When Al1 As3 In2(11-20) surface (No. 156) (4.3 Å thin film) is calculated with DFT-PBE, the electron affinity is 3.6 eV.
As measured, Si3N4 (amorphous) has an electron affinity of 2 eV. When beta-Si3N4(0001) surface (5.8 Å thin film) is calculated with DFT (LDA), the electron affinity is 4.2 eV.
We ran PBE+D3 on a two-dimensional (2D) nanosheet of ordered In0.5Ga0.5S (No. 164) (3-layer slab) and found that its mean electron mass is 0.20 m_e.
We ran DFT-PBE on a neutral Ti vacancy (site 2 of 2) in HfTi3O8 (P-4m2) (48-atom cell, from the pure elements) and found that its defect formation energy is 15.1 eV.
When a Bi_Sn center (site 3 of 3) in ordered Sn0.25Si0.25Ge0.5 (No. 156) (on 1 of 9 sublattice sites) is calculated with DFT-PBEsol, the lattice constant a is 4.149 Å, the lattice constant c is 20.27 Å, the mean distance from the doped site to its 4 nearest neighbours is 2.715 Å and the change in volume per atom is 1.135 %.
When Cu4SeSO10 (Cm) is calculated with revPBE+D3(BJ), the net moment is 0.0 μB/atom.
When Li2 O7 Pb1 Ta2 (No. 139) is calculated with MACE-MPA-0 (machine-learned potential), the volume is 12 Å³/atom.
In the lab, bulk Ga1 P1 (sphalerite, F-43m) shows a smallest direct gap of 2.9 eV. When Ga1 P1(110) surface (13.5 Å thin film) is calculated with PBE+D3(BJ), the calculated smallest direct gap is 1.740 eV.